interface between SiO2 and Si(001) in model 2, Si dangling bond (backed by three Si, a model of the Pb1 centre) near the interface, 1.1 Å into the Si from interface 2, total charge 0, reaction: Si-H → H in one of that atom's back bonds | HISS + transition-state theory with a kT/h prefactor (remark: one path at one site in one model; the bonds that change differ from those named; an end point may not be fully relaxed; more than one step, with one saddle converged; the same calculation in HSE06 missed its lab check) | log10 of the ZPE-corrected forward rate constant in s⁻¹ at 125 °C: -12.7 | log10 of the ZPE-corrected forward rate constant in s⁻¹ at 400 °C: -2.0 | log10(k_rev/s⁻¹) with zero-point energy correction at 125 °C: 6.6 | log10(k_rev/s⁻¹) with zero-point energy correction at 400 °C: 9.4